Simulation summary

K2CdP2O6 (C2/m) / r2SCAN shifted to the HSE06 gap / refractive index at 589 nm nearly normal to the bc plane 1.70 / nb(589 nm) 1.70 / RI at 589 nm (7° from the c axis) 1.72
Cs2S3Si (C2/m) / r2SCAN+rVV10 shifted to the HSE06 gap / nb(589 nm) 1.90 / n (λ = 589 nm, E at 23° to a) 1.99 / RI at 589 nm (58° from the c axis) 2.00
Cs2NaCrI6 (P-3m1) / r2SCAN+U+rVV10 shifted to the HSE06 gap / RI at 589 nm (polarization ⊥ c) 2.36 / nc(589 nm) 2.19
C3H4N4 (P21/c) / r2SCAN+rVV10 shifted to the HSE06 gap / nb(589 nm) 1.67 / refractive index at 589 nm nearly normal to the bc plane 1.84 / RI at 589 nm (9° from the c axis) 2.02
Li2MnSnBr6 (R3) / r2SCAN+U+rVV10 shifted to the HSE06 gap / RI at 589 nm (polarization ⊥ c) 2.18 / nc(589 nm) 2.17
LaEuGe2O7 (C2) / r2SCAN shifted to the HSE06 gap / RI at 589 nm (11° from the c axis) 1.73 / nb(589 nm) 1.78 / n (λ = 589 nm, E at 23° to a) 1.78
CrMgN2 (P63/mmc) / r2SCAN shifted to the HSE06 gap / RI at 589 nm (polarization ⊥ c) 5.01 / nc(589 nm) 3.10
Br6CsInV (P312) / r2SCAN+U+rVV10 shifted to the HSE06 gap / RI at 589 nm (polarization ⊥ c) 1.91 / nc(589 nm) 1.82
O6Ta2Ti (C2/m) / r2SCAN+U shifted to the HSE06 gap / n (λ = 589 nm, E at 48° to a) 2.20 / nb(589 nm) 2.16 / RI at 589 nm (24° from the c axis) 2.44
Ag2BaS2Se2Si (Fmm2) / r2SCAN+rVV10 shifted to the HSE06 gap / refractive index along the a axis at 589 nm 2.68 / nb(589 nm) 2.70 / nc(589 nm) 2.49
Bi2CdMgRb2 (P-4m2) / r2SCAN+rVV10 shifted to the HSE06 gap / RI at 589 nm (polarization ⊥ c) 4.09 / nc(589 nm) 3.67
Cs3Rb(O2)4 (I-42m) / r2SCAN+rVV10 shifted to the HSE06 gap / RI at 589 nm (polarization ⊥ c) 1.59 / nc(589 nm) 1.60
KPuTiO5 (C2/c) / r2SCAN shifted to the HSE06 gap / refractive index at 589 nm nearly normal to the bc plane 2.01 / nb(589 nm) 2.09 / RI at 589 nm (6° from the c axis) 2.30
Li4CoHfO6 (C2) / r2SCAN+U shifted to the HSE06 gap / index of refraction at 589 nm for light polarized perpendicular to the ab-plane 2.21 / 589 nm refractive index along an indicatrix axis inclined at 40° to b 2.34 / n (λ = 589 nm, E at 40° to a) 2.34
RbNaMgO2 (C2/c) / r2SCAN shifted to the HSE06 gap / nb(589 nm) 1.67 / RI at 589 nm (58° from the c axis) 1.69 / n (λ = 589 nm, E at 26° to a) 1.70
Co2O14P4Si (C2/c) / r2SCAN+U shifted to the HSE06 gap / RI at 589 nm (15° from the c axis) 1.62 / n (λ = 589 nm, E at 28° to a) 1.64 / nb(589 nm) 1.65